r²SCAN predicts that wurtz-stannite CdAg2GeS4 has an atomic volume of 23.0 Å³ per atom.

SCAN+rVV10 gives tetragonal Cu2Al2Ag [#83] an atomic volume of 13.4 Å³ per atom.

r²SCAN predicts that Y2CuO4 [I4/mmm] has an atomic volume of 12.3 Å³ per atom.

r2SCAN+rVV10 predicts that monoclinic AlNi4V [#12] has an atomic volume of 11.1 Å³ per atom.